Simulation summary

Q: What does r2SCAN+rVV10 give for the etch step (*O)SiF3 + FNO(g) → *ONO + SiF4(g) (FNO breaking the last Si-O back bond; once the site has reacted with 1 HF) on hydroxylated (0001) surface of α-quartz SiO2 with 9.7 geminal Si-OH groups per nm² (1.44 nm² supercell)?
A: The length of the new O-N bond in the product is 1.42 Å.